DFT results

substitutional Cu on an Ga site near the amorphous Al<sub>2</sub>O<sub>3</sub>/amorphous InGaZnO<sub>4</sub> interface, 1.9 Å into the a-InGaZnO<sub>4</sub> from interface 1 by TASK (remark: one site in one model; the glass itself may hold the carrier; an unsure charge correction; the same calculation in HSE06 missed its lab check) -> Fermi level above the amorphous InGaZnO<sub>4</sub> VBM at which charge states 0 and -1 have equal formation energy 0.71 eV
O_i near the a-SiO<sub>2</sub>/a-InGaZnO<sub>4</sub> interface, 3.2 Å into the amorphous InGaZnO4 from interface 2, bonded to 2 In + 1 O at charge +1, bonded to 3 In + 1 Zn at charge -2 by r²SCAN (remark: one site in one model; the glass itself may hold the carrier; includes a wider rearrangement of the stack; the same calculation in HSE06 missed its lab check) -> Fermi level above the amorphous InGaZnO<sub>4</sub> VBM at which charge states +1 and 0 have equal formation energy 0.56 eV, Fermi level above the amorphous InGaZnO<sub>4</sub> VBM at which charge states 0 and -2 have equal formation energy 1.34 eV
O_i near the a-HfO<sub>2</sub>/a-InGaZnO<sub>4</sub> interface, on the a-InGaZnO<sub>4</sub> side, 1.4 Å from interface 1, bonds: 1 O at charge +2, 1 Ga and 3 Zn at charge -2 by TASK (remark: one site in one model; a metastable level in HSE06; includes a wider rearrangement of the stack; the defect moves or rebonds away from this site; not converged with the cell's size; the same calculation in HSE06 missed its lab check) -> Fermi level above the amorphous InGaZnO<sub>4</sub> VBM at which charge states +2 and +1 have equal formation energy 1.15 eV